Computed values

GAM run on orthorhombic Nb2Pd4InGa (space group Pmmm) finished: density of states within about 0.2 eV of the Fermi energy = 0.726 states/eV per atom
BEEF-vdW run on tetragonal TiPtNiCd (space group I-4m2), same cell size and shape as TiPtNiZn finished: density of states within about 0.2 eV of the Fermi energy = 0.712 states/eV per atom, avg. Fermi velocity vF = 1.549 10⁵ m/s, highest spin moment of any atom = 0.000 Bohr magnetons
LDA (VWN) run on cubic CrMn2Ir (space group Fm-3m) (remark: doubtful) finished: density of states within about 0.2 eV of the Fermi energy = 0.692 states/eV per atom, avg. Fermi velocity vF = 2.173 10⁵ m/s, spin polarisation near the Fermi level = 41.42 %, highest spin moment of any atom = 3.267 Bohr magnetons
DFT (PBEsol) run on tetragonal NbTaGe (space group P4/nmm) finished: density of states within about 0.2 eV of the Fermi energy = 0.513 states/eV per atom
DFT (PBEsol) run on GdScGa (space group I4/mmm), on the lattice of GdScSi finished: density of states within about 0.2 eV of the Fermi energy = 1.019 states/eV per atom, spin polarisation near the Fermi level = 17.65 %, highest spin moment of any atom = 6.914 Bohr magnetons
DFT (PBEsol) run on tetragonal Ta2Ni3 (space group P4/nmm), biaxial ε∥ = -1%, (001) plane finished: density of states within about 0.2 eV of the Fermi energy = 0.500 states/eV per atom, energy difference ΔE with respect to the unstrained lattice = 3.184 meV/atom, mean in-plane stress (negative in compression) = -3.798 GPa
AM05 run on cubic ZnLi7 (space group Fm-3m) finished: density of states within about 0.2 eV of the Fermi energy = 0.454 states/eV per atom
optB86b-vdW run on TiCo5 (space group F-43m), on the lattice of HfCo5 (remark: doubtful) finished: density of states within about 0.2 eV of the Fermi energy = 1.312 states/eV per atom, spin polarisation near the Fermi level = -73.04 %, highest spin moment of any atom = 1.686 Bohr magnetons
r2SCAN meta-GGA run on monoclinic Sc3Te2S2 (space group C2/m) finished: density of states within about 0.2 eV of the Fermi energy = 0.312 states/eV per atom
r2SCAN+D3(BJ) run on ZrSnSe2Te2 (space group P-3m1), +3% biaxial strain in the (0001) plane, other dimensions held finished: density of states within about 0.2 eV of the Fermi energy = 0.188 states/eV per atom, energy difference ΔE with respect to the unstrained lattice = 16.86 meV/atom, mean in-plane stress (negative in compression) = 2.964 GPa
AM05 run on cubic Au7Ge (space group Fm-3m) (remark: doubtful) finished: density of states within about 0.2 eV of the Fermi energy = 0.321 states/eV per atom
TM run on trigonal PtTa2S2Se4 (space group P3m1) finished: density of states within about 0.2 eV of the Fermi energy = 0.710 states/eV per atom